Simulation summary

Task: estimate the DFT (r2SCAN) result for an O atom (bonded to 2 Ga and 1 Zn; 2.57 Å from the defect) at an O vacancy holding two H (charge +2; as one H on metal and a hydroxyl; the missing O was bonded to 3 Ga; nearest metals Ga at 1.8 Å, Ga at 1.9 Å, Ga at 2.2 Å, Ga at 3.4 Å and Ga at 3.7 Å) in amorphous Ga-Zn oxide (Ga:Zn = 5:1) (remark: such values missed their lab check; a learned potential made the glass).
Answer: ¹⁷O NMR quadrupolar coupling parameter C_Q 4.61 MHz and electric field gradient asymmetry parameter 0.36